Simulation summary

DFT-PBEsol gives La2CoAuC in P4/mmm a density of states within about 0.4 eV of the Fermi level of 0.622 states/eV per atom, a shear modulus (Hill average) of 41.28 GPa, a Young's modulus (Hill average) of 109.4 GPa, an elastic constant C11 of 181.5 GPa, an elastic constant C12 of 57.22 GPa and an elastic constant C13 of 46.60 GPa. WC predicts that a neutral Cu-on-Sc antisite in CaScCu2Ge2 in P-3m1 (24-atom cell, from the pure elements) (remark: doubtful: it includes the strain energy of another functional's geometry) has a formation energy of 2.81 eV. DFT-HSE06 gives a film, in (100) orientation, of RuAl8 (roughly 13 Å in thickness, a {110} face of the cubic parent, outermost aluminum substituted with cobalt) a density of states within about 0.2 eV of the Fermi level of 0.359 states/eV per atom, a spin polarisation near the Fermi level of 3.25 % and a largest spin moment on one atom of 2.037 μB. PBEsol+D3 predicts that Ca2Ag6Zn in P-3m1 (remark: doubtful) has a density of states within about 0.2 eV of the Fermi level of 0.259 states/eV per atom.